DFT results

With DFT (PBE), we obtain for aluminum incorporated on the silicon sublattice (site 2 of 2) in GeSi3O8 [C2] (sublattice concentration 1/6) a total spin magnetic moment of the cell of 1 μB and a highest spin magnetic moment among all atomic sites of 0.156 μB. With DFT (PBEsol), we obtain for Al5GaP3As3 [Cm] a static relative permittivity of 11.5. With DFT (PBEsol), we obtain for a lonsdaleite Ge(10-10) slab (H-passivated thin film, t = 10.4 Å) a distance between the slab's top and bottom atomic planes, not counting H of 7.990 Å and a shortest distance between non-H atoms of 2.444 Å. With DFT (PBEsol), we obtain for a Pb4SnSe5(1 1 0) slab [I4/mmm] (slab thickness = 6.1 Å) a mean NN distance of 2.766 Å, a z_max − z_min of the slab's atomic positions of 2.826 Å and a closest atom–atom distance of 2.679 Å. Calculations on an Ag3In(1 0 0) slab [C2/m] (slab thickness = 5.0 Å) with DFT (PBE) yield a theoretical bandgap energy of 0.00 eV. With r2SCAN meta-GGA, we obtain for a neutral O interstitial in Na3OCl [Pm-3m] (40-atom cell) (remark: doubtful) a highest spin magnetic moment among all atomic sites of 0.879 μB. With HSE06@PBE, we obtain for a nanosheet of Cd2HgCl6 [C2/m] (number of layers: 2) a theoretical minimum direct band gap of 4.034 eV. Calculations on an InGaPAs(0 1 0) slab [Cm] (slab thickness = 6.2 Å) with DFT (PBE) yield a theoretical minimum direct band gap of 1.090 eV.